Calculated properties

antipolar o-Hf$_{0.5}$Zr$_{0.5}$O$_2$ (Pbca) (in-plane lattice fixed to the polar phase's (001) plane at -1% biaxial strain, most stable orientation of this phase, one Hf$_{16}$Zr$_{16}$O$_{64}$ special quasirandom structure) was studied in r²SCAN+rVV10 (remark: not checked against measurements), where its energy relative to the polar Pca21 film equals -22.6 meV per formula unit.
Within DFT-LDA, P42/nmc tetragonal Hf$_{0.5}$Zr$_{0.5}$O$_2$, Mg on 3.12% of cation sites, compensating O vacancies on 1.56% of O sites (in-plane lattice fixed to the polar phase's (111) plane at +1% biaxial strain, most stable orientation of this phase, one Zr$_{16}$Hf$_{15}$MgO$_{63}$ special quasirandom structure) (remark: the same calculation in r2SCAN+rVV10 missed its lab check; the tetragonal cell is distorted, and is tetragonal only on average) is found to have an energy relative to the polar Pca21 film of 20.0 meV per formula unit.
Within r²SCAN+rVV10, non-polar orthorhombic (Pbcn) HfO2 (clamped to the polar phase's (111) plane at +3% biaxial strain, in its own lowest orientation) (remark: not checked against measurements) is found to have an energy relative to the polar Pca21 film of 26.5 meV per formula unit.
Within DFT-LDA, Ti-substituted ZrO$_2$ with the tetragonal P42/nmc structure and an Ti cation fraction of 6.25% (in-plane lattice fixed to the polar phase's (001) plane at -3% biaxial strain, most stable orientation of this phase, one Zr$_{30}$Ti$_2$O$_{64}$ special quasirandom structure) (remark: the same calculation in r2SCAN+rVV10 missed its lab check) is found to have an energy relative to the polar Pca21 film of -24.9 meV per formula unit.
Within HSE06 on r²SCAN+rVV10 geometries, magnesium-doped HfO$_2$, monoclinic P21/c polymorph, 3.12% cation-site substitution, 1.56% of O sites vacant as compensation (in-plane lattice fixed to the polar phase's (111) plane at -1% biaxial strain, most stable orientation of this phase, one Hf$_{31}$MgO$_{63}$ special quasirandom structure) (remark: not checked against measurements; the monoclinic phase is strongly distorted) is found to have an energy relative to the polar Pca21 film of -4.0 meV per formula unit.
Hf$_{0.5}$Zr$_{0.5}$O$_2$ in the antipolar Pbca structure with a cation-site Ge doping level of 6.25% (in-plane lattice fixed to the polar phase's (001) plane at +2% biaxial strain, most stable orientation of this phase, one Hf$_{15}$Zr$_{15}$Ge$_2$O$_{64}$ special quasirandom structure) was studied in GGA-PBEsol (remark: not checked against measurements), where its energy relative to the polar Pca21 film equals 26.0 meV per formula unit.
Within r²SCAN, monoclinic (P21/c) ZrO2 with Mg on 3.12% of the cation sites and compensating vacancies on 1.56% of the O sites (clamped to the polar phase's (001) plane at +1% biaxial strain, in its own lowest orientation, one quasi-random Zr31MgO63 cell) (remark: not checked against measurements) is found to have an energy relative to the polar Pca21 film of -43.7 meV per formula unit.
Within r²SCAN+rVV10, calcium-doped Hf$_{0.5}$Zr$_{0.5}$O$_2$, monoclinic P21/c polymorph, 3.12% cation-site substitution, 1.56% of O sites vacant as compensation (in-plane lattice fixed to the polar phase's (111) plane at -1% biaxial strain, most stable orientation of this phase, one Zr$_{16}$Hf$_{15}$CaO$_{63}$ special quasirandom structure) (remark: not checked against measurements; the monoclinic phase is strongly distorted) is found to have an energy relative to the polar Pca21 film of 35.0 meV per formula unit.
Within GGA-PBEsol, polar orthorhombic (Pca21) Hf0.5Zr0.5O2 with Y on 6.25% of the cation sites and compensating vacancies on 1.56% of the O sites (clamped to the polar phase's (001) plane at +3% biaxial strain, in its own lowest orientation, one quasi-random Hf15Zr15Y2O63 cell) (remark: not checked against measurements) is found to have an energy relative to the polar Pca21 film of -23.2 meV per formula unit.
Within HSE06 on r²SCAN+rVV10 geometries, tetragonal (P42/nmc) ZrO2 with Ce on 6.25% of the cation sites (clamped to the polar phase's (111) plane at -2% biaxial strain, in its own lowest orientation, one quasi-random Zr30Ce2O64 cell) (remark: the same calculation in r2SCAN+rVV10 missed its lab check) is found to have an energy relative to the polar Pca21 film of 4.7 meV per formula unit.
Within HSE06 on r²SCAN+rVV10 geometries, P42/nmc tetragonal ZrO$_2$, Sc on 6.25% of cation sites, compensating O vacancies on 1.56% of O sites (in-plane lattice fixed to the polar phase's (001) plane at -1% biaxial strain, most stable orientation of this phase, one Zr$_{30}$Sc$_2$O$_{63}$ special quasirandom structure) (remark: the same calculation in r2SCAN+rVV10 missed its lab check) is found to have an energy relative to the polar Pca21 film of 16.3 meV per formula unit.
gallium-doped Hf$_{0.5}$Zr$_{0.5}$O$_2$ in the polar Pca2_1 phase, Ga on 6.25% of cation sites with compensating V_O on 1.56% of O sites (in-plane lattice fixed to the polar phase's (001) plane at +1% biaxial strain, most stable orientation of this phase, one Hf$_{15}$Zr$_{15}$Ga$_2$O$_{63}$ special quasirandom structure) was studied in r²SCAN+rVV10 (remark: not checked against measurements), where its energy relative to the polar Pca21 film equals -4.9 meV per formula unit.
Within HSE06 on r²SCAN+rVV10 geometries, tetragonal (P42/nmc) HfO2 with Ca on 3.12% of the cation sites and compensating vacancies on 1.56% of the O sites (clamped to the polar phase's (001) plane at -3% biaxial strain, in its own lowest orientation, one quasi-random Hf31CaO63 cell) (remark: the same calculation in r2SCAN+rVV10 missed its lab check) is found to have an energy relative to the polar Pca21 film of 19.0 meV per formula unit.
P42/nmc tetragonal ZrO$_2$, Ba on 3.12% of cation sites, compensating O vacancies on 1.56% of O sites (in-plane lattice fixed to the polar phase's (001) plane at -1% biaxial strain, most stable orientation of this phase, one Zr$_{31}$BaO$_{63}$ special quasirandom structure) was studied in r²SCAN+rVV10 (remark: this method missed its lab check), where its energy relative to the polar Pca21 film equals 31.3 meV per formula unit.
Within GGA-PBEsol, Ce-alloyed polar Pca2₁ HfO$_2$ with Ce on 6.25% of cation sites (in-plane lattice fixed to the polar phase's (111) plane at +3% biaxial strain, most stable orientation of this phase, one Hf$_{30}$Ce$_2$O$_{64}$ special quasirandom structure) (remark: not checked against measurements) is found to have an energy relative to the polar Pca21 film of 0.0 meV per formula unit.
Si-alloyed polar Pca2₁ HfO$_2$ with Si on 6.25% of cation sites (in-plane lattice fixed to the polar phase's (001) plane at -1% biaxial strain, most stable orientation of this phase, one Hf$_{30}$Si$_2$O$_{64}$ special quasirandom structure) was studied in GGA-PBEsol (remark: not checked against measurements), where its energy relative to the polar Pca21 film equals 0.0 meV per formula unit.
Sc-doped antipolar orthorhombic Pbca Hf$_{0.5}$Zr$_{0.5}$O$_2$ with 6.25% Sc on the cation sites and 1.56% charge-compensating O vacancies on the O sites (in-plane lattice fixed to the polar phase's (111) plane at 0% biaxial strain, most stable orientation of this phase, one Hf$_{15}$Zr$_{15}$Sc$_2$O$_{63}$ special quasirandom structure) was studied in r²SCAN (remark: not checked against measurements), where its energy relative to the polar Pca21 film equals -10.4 meV per formula unit.
Within r²SCAN+rVV10, Al-doped antipolar orthorhombic Pbca HfO$_2$ with 6.25% Al on the cation sites and 1.56% charge-compensating O vacancies on the O sites (in-plane lattice fixed to the polar phase's (001) plane at 0% biaxial strain, most stable orientation of this phase, one Hf$_{30}$Al$_2$O$_{63}$ special quasirandom structure) (remark: not checked against measurements) is found to have an energy relative to the polar Pca21 film of -1.9 meV per formula unit.
Within r²SCAN+rVV10, monoclinic (P21/c) ZrO2 with Al on 6.25% of the cation sites and compensating vacancies on 1.56% of the O sites (clamped to the polar phase's (001) plane at -3% biaxial strain, in its own lowest orientation, one quasi-random Zr30Al2O63 cell) (remark: not checked against measurements) is found to have an energy relative to the polar Pca21 film of -21.4 meV per formula unit.
Ca-doped antipolar orthorhombic Pbca ZrO$_2$ with 3.12% Ca on the cation sites and 1.56% charge-compensating O vacancies on the O sites (in-plane lattice fixed to the polar phase's (001) plane at +3% biaxial strain, most stable orientation of this phase, one Zr$_{31}$CaO$_{63}$ special quasirandom structure) was studied in GGA-PBEsol (remark: not checked against measurements), where its energy relative to the polar Pca21 film equals -26.2 meV per formula unit.
Within HSE06 on r²SCAN+rVV10 geometries, barium-doped HfO$_2$ in the polar Pca2_1 phase, Ba on 3.12% of cation sites with compensating V_O on 1.56% of O sites (in-plane lattice fixed to the polar phase's (111) plane at +1% biaxial strain, most stable orientation of this phase, one Hf$_{31}$BaO$_{63}$ special quasirandom structure) (remark: not checked against measurements) is found to have an energy relative to the polar Pca21 film of 0.0 meV per formula unit.
the non-polar Pbcn phase of HfO$_2$ with 6.25% of the cations replaced by Ti (in-plane lattice fixed to the polar phase's (111) plane at +1% biaxial strain, most stable orientation of this phase, one Hf$_{30}$Ti$_2$O$_{64}$ special quasirandom structure) was studied in r²SCAN (remark: not checked against measurements), where its energy relative to the polar Pca21 film equals 22.4 meV per formula unit.
Within HSE06 on r²SCAN+rVV10 geometries, polar orthorhombic (Pca21) HfO2 with uncompensated vacancies on 1.56% of the O sites (clamped to the polar phase's (111) plane at 0% biaxial strain, in its own lowest orientation, Hf32O63 cell) (remark: not checked against measurements) is found to have an energy relative to the polar Pca21 film of 0.2 meV per formula unit.
Within r²SCAN+rVV10, the P42/nmc tetragonal modification of ZrO$_2$ (coherent with the (111) plane of the polar phase at -3% biaxial strain, in its own most stable orientation) (remark: this method missed its lab check; the tetragonal cell is distorted, and is tetragonal only on average) is found to have an energy relative to the polar Pca21 film of -32.5 meV per formula unit.